Calculated properties

When Sc2ZrInN [P4/mmm] is calculated with DFT (r2SCAN), the Sc 3d PDOS at E_F (states/eV/Sc atom) is 0.68, the Zr 4d PDOS at E_F (states/eV/Zr atom) is 0.91, the In 5s PDOS at E_F (states/eV/In atom) is 0.001, the In 5p PDOS at E_F (states/eV/In atom) is 0.025 and the N 2p PDOS at E_F (states/eV/N atom) is 0.043.